Simulation summary

1. Si(110) covered by a monolayer of hydrogen (one atom bound to each uppermost Si), reaction Si-H* + B2H6 → Si-B2H5* + H2, simulation cell cross-section 1.25 nm²: HSE06-D3(BJ)//r2SCAN+rVV10 (remark: not checked against measurements; the gaseous product is hardly bound there) reaction energy (from the separated reactants to the adsorbed products) 0.99 eV
2. amorphous multicomponent oxide with In, Ga and Zn cations in a mole ratio of 4:1:1, In atom (bonded to 5 O at 2.04 to 2.26 Å), sample 1, generated by quenching, no defect introduced: r2SCAN with semicore states (remark: such values missed their lab check, which had only other elements; a learned potential made the glass) quadrupole coupling C_Q of ¹¹⁵In 252 MHz
3. C2H4(ads) → CH2CH(ads) + H(ads) on Si-terminated TaSi2(10-12): harmonic transition-state theory on rev-vdW-DF2 (remark: this method missed its lab check on barriers) log10 of the forward rate constant in s⁻¹ (200 °C) 6.8, log10 of the forward rate constant in s⁻¹ (300 °C) 8.0, log10 of the forward rate constant in s⁻¹ (400 °C) 8.8, log10 of the backward rate constant in s⁻¹ (300 °C, per site at unit coverages) 6.0, log10 of the reaction probability per collision from the gas (300 °C) -0.5
4. Ca,Ta-codoped polar orthorhombic ZrO2 (Pca2₁) with 3.12% Ca and 6.25% Ta on the cation sites, unstressed, disorder represented by a single Zr29Ta2CaO64 quasirandom cell: r2SCAN+rVV10 density 6.242 g/cm³, effective polar phonon frequency 304 cm-1
5. adsorbed atomic Cl on Si-terminated, (112)-oriented tetragonal MoSi2 predosed with Mo to a coverage of 19.4 × 10¹⁴ atoms/cm², cell cross-section 1.24 nm^2: rev-vdW-DF2 (remark: this method missed its lab check on clean surfaces; the surface itself rearranges; the layer rearranges into a lower form than its reference) adsorption energy (negative if bound) -5.02 eV, change in adsorption energy from the clean surface (positive if weaker) -1.24 eV
6. O vacancy near the interface of SiO2 deposited on the polar faces of GaN, 6.1 Å into the amorphous SiO2 from interface 1, the Ga face, (0001), of GaN against SiO2, total charge 0, reaction: Si-Si + H2O → Si-OH + H-Si: r2SCAN+rVV10 (remark: one path at one site in one model; may include a change elsewhere in the stack; not checked against measurements) energy of the initial state relative to the neutral site alone and H2O in the gas -0.42 eV, energy of the transition state relative to the neutral site alone and H2O in the gas 0.55 eV, energy of the final state relative to the neutral site alone and H2O in the gas -2.96 eV
7. rutile TiO2 supercell (8 formula units) with 7 Ge substituting for Ti, one SQS supercell, lattice and ions fully relaxed: PBEsol (remark: not checked against measurements) energy relative to 0.125 rutile TiO2 + 0.875 rutile GeO2 37.0 meV per formula unit
8. bare Cu(111), reaction RuO4 → RuO3* + O* at a full inhibitor layer of 1,3-dimethylimidazol-2-ylidene (bound by IMe → C5H7N2* + ½ H2; 3.4 per nm²), 1.48 nm² cell: rev-vdW-DF2//r2SCAN+rVV10 (remark: not checked against measurements; the inhibitors move aside, over an unknown barrier) transition-state energy (relative to the separated reactants) -1.52 eV, activation barrier (from the adsorbed state) 0.86 eV, shift of the transition-state energy by the inhibitor (inhibited less uninhibited surface, each at its best site) 0.28 eV, reaction energy (from the separated reactants to the adsorbed products) -2.06 eV
9. AlMe2Cl adsorbed on bare W(110), coverage 0.88 per nm², reacted: split into AlC2H6 (on W) and Cl (on W), 1 Al-Cl bond opened: rev-vdW-DF2 (remark: the same calculation in r2SCAN+rVV10 missed its lab check; counts from the monomer, though the vapour can be largely dimers; other products may be lower) reactive adsorption energy from the gas (negative if exothermic) -2.43 eV
10. adsorbate reaction HI* + Br* ⟶ HBr* + I* on the (110) surface of molybdenum: optB88-vdW//rev-vdW-DF2 (remark: not checked against measurements) reaction energy (each species adsorbed separately) 0.12 eV
11. a Ge dangling bond (backed by two Ge and one Si) near the interface of SiO2 on relaxed Si0.25Ge0.75(001), 0.5 Å into the Si0.25Ge0.75 from interface 2, Fermi level at the VBM of Si0.25Ge0.75, against H2 molecules: HISS (remark: one site in one model; not checked against measurements) formation energy from the H-passivated site (charge +1) 1.32 eV, formation energy from the H-passivated site (charge 0) 1.00 eV, formation energy from the H-passivated site (charge -1) 1.63 eV
12. hydroxyl-terminated α-Al2O3(0001) at a bridging OH coverage of 15.3 nm⁻², C atom (in C2H6AlO3; bonded to 3 H and Al) of the adsorbed product of the step O-AlMe2* + O3 → O-AlMe(OOOMe)* (earlier: AlMe3 monomer binds at O-H and loses Me as CH4), θ = 0.73 nm⁻²: r2SCAN on r2SCAN+rVV10 geometries (remark: the product may have lower forms) Bader charge of C (ground state) -0.67 e, Bader charge of C (with the core hole, counting its charge) -1.33 e, adsorbate's gain of Bader electrons with the core hole (which overstates the charge transfer) 0.10
13. [Ce(C3H2O4)(H2O)8]⁺ = [Ce(C3H2O4)(OH)(H2O)6] + H2O + H⁺ (aqueous), ligand, in any protonation state: malonate: ωB97M-V/C-PCM//B3LYP-D4 with no outer waters and a literature proton hydration energy (remark: the same calculation in ωB97M-V/SMD missed its lab check) pKa at 25 °C 8.8
14. Ru(CH2N5)(H2O)5⁺ (aq), octahedral, singlet, ligand bound by 1 ring N; ligand, in any protonation state: 5-aminotetrazolate: B3LYP-D4/C-PCM with no outer waters O-H bond length of the most positive H 0.972 Å, zero-point energy 473.8 kJ/mol, coordination number of Ru 6
15. aqueous conversion of [Fe(C2H4NO2)(OH)(H2O)3]⁺ (octahedral, sextet, ligand bound by 1 amine N and 1 carboxyl O) to [Fe(C2H4NO2)(OH)(H2O)2]⁺ (square pyramidal, sextet, ligand bound by 1 amine N and 1 carboxyl O), balanced by liquid water; ligand, in any protonation state: glycinate: r2SCAN-D4/SMD//B3LYP-D4 with no outer waters (remark: not checked against measurements) standard Gibbs energy change at 25 °C 14.2 kJ/mol
16. As dangling bond (backed by two Ga and one In) with O in place of the As near the interface of Al2O3 on In0.5Ga0.5As(110), d = 0.6 Å into In0.5Ga0.5As, measured from interface 1 (Al2O3 on the upper (110) face of In0.5Ga0.5As): HSE06 (remark: one site in one model; shallow levels aren't counted) stable charge across the gap of In0.5Ga0.5As 0.00 e